First-principles data

hydrogenated amorphous SiC with 42 atomic percent hydrogen (simulated as Si₄₀C₄₄H₆₀), reaction Si-C + CH3OH → Si-OCH3 + H-C of one molecule with one Si-C bond, minimum over the sampled bonds of this type by r²SCAN on r²SCAN+rVV10 geometries (remark: barely checked against measurements; the glass is a bond-switching model; probably about 0.2 eV too low, to judge by coupled cluster on molecules; the attacked bond doesn't fully break) → ETS (vs. free gas + empty glass) 1.52 eV
α-cristobalite SiO2(101) with 4.9 single silanols per nm², reaction O-Co(EtCp)* + H2O → O-Co(OH)* + EtCpH (co-reactant's ligand exchange; following O-H* + Co(EtCp)2 → O-Co(EtCp)* + EtCpH; the grafted Co is bonded to one O and one OH of the surface), 1.63 nm² cell by HSE06-D3(BJ)//r²SCAN+rVV10 (remark: r2SCAN+rVV10 missed its lab check on barriers; a spin crossing wasn't calculated) → transition-state energy relative to the separated reactants 0.27 eV, barrier for the back reaction of the adsorbed products 0.53 eV
NH₂/OH/NH-terminated a-Si₂N₂O (1.7, 3.4 and 3.4 groups/nm², respectively), etch step (*N)(*O)2SiF + HCl(g) → (*N)(*O)SiClF + *OH (HCl breaking the Si-O back bond), at the Si initially bonded to F (1.59 Å), O (1.62 Å), O (1.62 Å) and N (1.70 Å), breaking its 1.62 Å bond, 1.18 nm² cell by RPBE//r²SCAN+rVV10 (remark: r2SCAN+rVV10 missed its lab check on barriers; its edge-sharing tetrahedra may be unusually reactive; one patch of a glass that a learned potential made; one site of one small amorphous model; the surface is metastable, as it has a lower form) → transition-state energy relative to the separated reactants 1.27 eV, reverse barrier height 0.64 eV
amorphous AlN, reaction Al-N + H2S → Al-SH + H-N of one molecule with one Al-N bond, at one 1.81 Å bond picked for a low transition state and for a low product, with the attacked Al bonded to 4 N, and the leaving N to 4 Al at angles of 86°, 109° and 126° to the bond by r²SCAN+rVV10 (remark: barely checked against measurements; a learned potential made the glass; other bonds change too; probably about 0.2 eV too low, to judge by coupled cluster on molecules; the search is unsure in glasses with a metal; the attacked bond doesn't fully break) → ETS (vs. free gas + empty glass) 1.87 eV, energy barrier relative to the most stable pre-reaction complex at the bond 0.59 eV
amorphous HfSiO4, reaction Si-O + NH3 → Si-NH2 + H-O of one molecule with one Si-O bond, lowest found in a search over such bonds by rev-vdW-DF2 on r²SCAN+rVV10 geometries (remark: barely checked against measurements; a learned potential made the glass; probably about 0.2 eV too low, to judge by coupled cluster on molecules; the search is unsure in glasses with a metal; the attacked bond doesn't fully break) → ETS (vs. free gas + empty glass) 0.13 eV
BSG oxide with a 4:15 B-to-Si atomic ratio (simulation cell Si₃₀B₈O₇₂), reaction Si-O + HCl → Si-Cl + H-O of one molecule with one Si-O bond, minimum over the sampled bonds of this type by r²SCAN+rVV10 (remark: barely checked against measurements; the glass is a bond-switching model; probably about 0.2 eV too low, to judge by coupled cluster on molecules) → ETS (vs. free gas + empty glass) 0.75 eV
amorphous hydrogenated silicon carbonitride (a-SiCN:H) containing 21 at.% hydrogen (Si₄₆N₃₂C₂₆H₂₈ model), reaction Si-H + HBr → Si-Br + H2 of one molecule with one Si-H bond, for a single 1.5 Å bond judged typical, the attacked silicon binding hydrogen at 1.50 Å and three carbon atoms at 1.78, 1.82 and 1.97 Å, the leaving hydrogen binding 1 Si by PBE0-D3(BJ) on r²SCAN+rVV10 geometries (remark: barely checked against measurements; the glass is a bond-switching model; other bonds change too; this glass's gap and easiest reactions may be those of defects; probably about 0.2 eV too low, to judge by coupled cluster on molecules) → ETS (vs. free gas + empty glass) 0.62 eV, energy barrier relative to the most stable pre-reaction complex at the bond 1.24 eV
a-Ta₂O₅, reaction Ta-O + CH3OH → Ta-OCH3 + H-O of one molecule with one Ta-O bond, one bond selected for low TS and product energies, r = 1.97 Å, CN(attacked Ta) = 6 O, CN(leaving O) = 2 Ta, angle at the leaving atom 171° by r²SCAN on r²SCAN+rVV10 geometries (remark: barely checked against measurements; a learned potential made the glass; other bonds change too; probably about 0.2 eV too low, to judge by coupled cluster on molecules; the search is unsure in glasses with a metal; the attacked bond doesn't fully break) → ETS (vs. free gas + empty glass) 0.60 eV, energy barrier relative to the most stable pre-reaction complex at the bond 0.44 eV
I-terminated Ge(100)-(2×1), one I per dimer atom, etch step (*Ge)2(*GeI)GeI + I(g) → (*Ge)2GeI2 + *GeI• (I• breaking the Ge-Ge dimer bond), in-plane supercell area: 1.28 nm2 by RPBE//r²SCAN+rVV10 (remark: r2SCAN+rVV10 missed its lab check on barriers; a barrierless path may exist; its electronic state is in doubt; semilocal DFT tends to lower or remove radicals' barriers; without the halogen atom's spin-orbit coupling) → transition-state energy relative to the separated reactants 0.30 eV
porous organosilicate glass (SiCOH) with two methyl groups to three Si (modelled as Si27C18O45H54), reaction Si-CH3 + H2S → Si-SH + CH4 of one molecule with one Si-CH3 bond, at one 1.84 Å bond picked as typical, with the attacked Si bonded to 3 O and 1 C, and the leaving C to 3 H and 1 Si at angles of 110°, 111° and 111° to the bond by r²SCAN+rVV10 (remark: barely checked against measurements; the glass is a bond-switching model; probably about 0.2 eV too low, to judge by coupled cluster on molecules) → ETS (vs. free gas + empty glass) 2.20 eV, energy barrier relative to the most stable pre-reaction complex at the bond 2.56 eV
amorphous SiOₓ with x = 1.75 (modelled as Si40O70), reaction Si-O + H2 → Si-H + H-O of one molecule with one Si-O bond, lowest found in a search over such bonds by rev-vdW-DF2 on r²SCAN+rVV10 geometries (remark: barely checked against measurements; the glass is a bond-switching model; probably about 0.2 eV too low, to judge by coupled cluster on molecules) → ETS (vs. free gas + empty glass) 1.84 eV
Si₃N₄ (amorphous, surface NH₂: 4.3 nm⁻², surface NH: 4.3 nm⁻²), etch step (*N)3SiF + HF(g) + HF(g) → (*N)2SiF2 + *NH + HF(g) (HF breaking the Si-N back bond, with a second HF as the proton's relay), 1.16 nm² slab cell, reaction at the Si with starting bonds of 1.61 Å to F and 1.74, 1.74 and 1.75 Å to N, of which the 1.74 Å one is cleaved by rev-vdW-DF2//r²SCAN+rVV10 (remark: r2SCAN+rVV10 missed its lab check on barriers; a barrierless path may exist; a higher saddle may lie on the way; a lower path may exist; its edge-sharing tetrahedra may be unusually reactive; one patch of a glass that a learned potential made; one site of one small amorphous model; the surface is metastable, as it has a lower form) → transition-state energy relative to the separated reactants 0.44 eV, transition-state energy relative to the adsorbed products 1.86 eV
a-As₂Se₃, reaction Se-Se + H2O → Se-OH + H-Se of one molecule with one Se-Se bond, mean from a sample of 3 typical bonds by r²SCAN+rVV10 (remark: barely checked against measurements; a learned potential made the glass; probably about 0.2 eV too low, to judge by coupled cluster on molecules; many such bonds gave no path) → ETS (vs. free gas + empty glass) 1.66 eV, energy barrier relative to the most stable pre-reaction complex at the bond 2.07 eV
low-k organosilicate glass (SiCOH) with a 1:3 CH3:Si ratio (Si₃₀C₁₀O₅₅H₃₀ supercell), reaction Si-CH3 + HBr → Si-Br + CH4 of one molecule with one Si-CH3 bond, for one representative 1.83 Å Si–C bond, attacked Si coordinated by 3 O and 1 C, leaving C by 3 H and 1 Si, at 110°, 110° and 112° to the breaking bond by PBE0-D3(BJ) on r²SCAN+rVV10 geometries (remark: barely checked against measurements; the glass is a bond-switching model; probably about 0.2 eV too low, to judge by coupled cluster on molecules) → ETS (vs. free gas + empty glass) 1.73 eV, energy barrier relative to the most stable pre-reaction complex at the bond 1.66 eV
a-La₂O₃, reaction La-O + H2 → La-H + H-O of one molecule with one La-O bond, site: one bond selected for low TS energy, length: 2.44 Å, attacked La neighbours: 6 O, leaving O neighbours: 4 La, angles to the bond at O: 90°, 119°, 137° by rev-vdW-DF2 on r²SCAN+rVV10 geometries (remark: barely checked against measurements; a learned potential made the glass; probably about 0.2 eV too low, to judge by coupled cluster on molecules; the search is unsure in glasses with a metal; the attacked bond doesn't fully break) → ETS (vs. free gas + empty glass) 0.18 eV, energy barrier relative to the most stable pre-reaction complex at the bond 0.12 eV
a-SnO₂, reaction Sn-O + NH3 → Sn-NH2 + H-O of one molecule with one Sn-O bond, for a single typical 2.12 Å bond, target Sn 6-fold coordinated by O, leaving O 4-fold by Sn at 95°, 100° and 117° to the bond by PBE0-D3(BJ) on r²SCAN+rVV10 geometries (remark: barely checked against measurements; a learned potential made the glass; other bonds change too; probably about 0.2 eV too low, to judge by coupled cluster on molecules; the search is unsure in glasses with a metal) → ETS (vs. free gas + empty glass) 2.37 eV
a-Ga₂O₃, reaction Ga-O + H2 → Ga-H + H-O of one molecule with one Ga-O bond, for cleavage of one 1.79 Å bond selected for a low transition-state energy, where the attacked Ga has 4 O neighbors and the departing O has 2 Ga neighbors, with an Ga–O–Ga angle of 103° by r²SCAN on r²SCAN+rVV10 geometries (remark: barely checked against measurements; a learned potential made the glass; other bonds change too; probably about 0.2 eV too low, to judge by coupled cluster on molecules; the search is unsure in glasses with a metal; reducing the cations instead may be far more favourable; includes a lasting rearrangement of the glass) → ETS (vs. free gas + empty glass) 0.51 eV
amorphous silicon oxycarbide with 9% C and no H (modelled as Si42C10O64), reaction Si-O + HBr → Si-Br + H-O of one molecule with one Si-O bond, at one 1.65 Å bond picked for a low transition state, with the attacked Si bonded to 3 O and 1 C, and the leaving O to 2 Si at an angle of 92° to the bond by PBE0-D3(BJ) on r²SCAN+rVV10 geometries (remark: barely checked against measurements; the glass is a bond-switching model; probably about 0.2 eV too low, to judge by coupled cluster on molecules; the highest of 2 saddles) → ETS (vs. free gas + empty glass) -0.04 eV, energy barrier relative to the most stable pre-reaction complex at the bond 0.52 eV
a-La₂Si₂O₇, reaction Si-O + H2 → Si-H + H-O of one molecule with one Si-O bond, for cleavage of one typical Si–O bond of length 1.63 Å, Si center bound to 4 O, departing O bound to 1 Si and 2 La, angles at O of 103° and 134° to the bond by r²SCAN+rVV10 (remark: barely checked against measurements; a learned potential made the glass; other bonds change too; probably about 0.2 eV too low, to judge by coupled cluster on molecules; the search is unsure in glasses with a metal; the highest of 2 saddles) → ETS (vs. free gas + empty glass) 2.55 eV
a-Zr₂Al₂O₇, reaction Zr-O + H2 → Zr-H + H-O of one molecule with one Zr-O bond, one Zr–O bond (2.12 Å, chosen for a low saddle-point energy), Zr under attack 6-fold coordinated by O, leaving O shared by 2 Al and 1 Zr at 108° and 130° to the bond by r²SCAN on r²SCAN+rVV10 geometries (remark: barely checked against measurements; a learned potential made the glass; probably about 0.2 eV too low, to judge by coupled cluster on molecules; the search is unsure in glasses with a metal; the attacked bond doesn't fully break) → ETS (vs. free gas + empty glass) 1.30 eV, energy barrier relative to the most stable pre-reaction complex at the bond 0.81 eV
OSG network (SiCOH) of composition Si₃₂C₁₆O₄₈H₃₂ whose bridging units are 25% CH₂, reaction Si-O + CH3OH → Si-OCH3 + H-O of one molecule with one Si-O bond, for cleavage of one 1.63 Å bond selected for a low transition-state energy, where the attacked Si has 4 O neighbors and the departing O has 2 Si neighbors, with an Si–O–Si angle of 134° by r²SCAN on r²SCAN+rVV10 geometries (remark: barely checked against measurements; the glass is a bond-switching model; probably about 0.2 eV too low, to judge by coupled cluster on molecules) → ETS (vs. free gas + empty glass) 1.12 eV, energy barrier relative to the most stable pre-reaction complex at the bond 1.37 eV
a-GeSe, reaction Ge-Ge + H2O → Ge-OH + H-Ge of one molecule with one Ge-Ge bond, minimum over the sampled bonds of this type by PBE0-D3(BJ) on r²SCAN+rVV10 geometries (remark: barely checked against measurements; a learned potential made the glass; probably about 0.2 eV too low, to judge by coupled cluster on molecules) → ETS (vs. free gas + empty glass) 0.45 eV
amorphous Si₃₆F₈O₆₈ representing fluorosilicate glass (SiOF) with 7 at.% F, reaction Si-F + H2S → Si-SH + HF of one molecule with one Si-F bond, mean from a sample of 3 typical bonds by r²SCAN on r²SCAN+rVV10 geometries (remark: barely checked against measurements; the glass is a bond-switching model; probably about 0.2 eV too low, to judge by coupled cluster on molecules) → ETS (vs. free gas + empty glass) 2.08 eV, energy barrier relative to the most stable pre-reaction complex at the bond 1.85 eV
a-Al₂SiO₅, reaction Al-O + HCl → Al-Cl + H-O of one molecule with one Al-O bond, at one representative 1.81 Å Al–O bond, attacked Al coordinated by 4 O, leaving O by 1 Si and 2 Al at 112° and 122° to that bond by PBE0-D3(BJ) on r²SCAN+rVV10 geometries (remark: barely checked against measurements; a learned potential made the glass; other bonds change too; probably about 0.2 eV too low, to judge by coupled cluster on molecules; the search is unsure in glasses with a metal) → ETS (vs. free gas + empty glass) 1.95 eV